{"formula": "InGaZnO4", "sg": "P2/m, #10", "case": "O vacancy defect (VO), cation-ordered cell, minimum-energy defect configuration for every charge state", "xc": "DD-r2SCAN", "remark": "not checked against measurements", "Ω_rel at q = 0 [Å3]": -4.6, "slope of the defect formation energy versus biaxial strain in the (001) plane (tensile positive) for charge state 0 [meV/%]": 151, "∂E_form/∂ε for [100] uniaxial loading with free lateral relaxation, tensile strain positive, charge 0 [meV/%]": 50}
{"formula": "the reaction CH3N* → CH3* + N* on Si-terminated tetragonal MoSi2(112)", "xc": "harmonic transition-state theory on r2SCAN+rVV10//rev-vdW-DF2", "remark": "the same calculation in rev-vdW-DF2 missed its lab check on barriers", "base-10 logarithm of the forward reaction rate constant in s⁻¹ at 200 °C": -7.8, "base-10 logarithm of the forward reaction rate constant in s⁻¹ at 300 °C": -3.9, "base-10 logarithm of the forward reaction rate constant in s⁻¹ at 400 °C": -1.2}